First-principles data

| Formula | Space group | Theory | n(B 2p) per atom summed over filled states | Normalized first moment of the occupied B 2p projected density of states about the VBM [eV] | n(F 2p) per atom summed over filled states | Normalized first moment of the occupied F 2p projected density of states about the VBM [eV] |
|---|---|---|---|---|---|---|
| Li2(BF4)F | I41/amd | r²SCAN | 0.8 | -5.75 | 5.6 | -2.79 |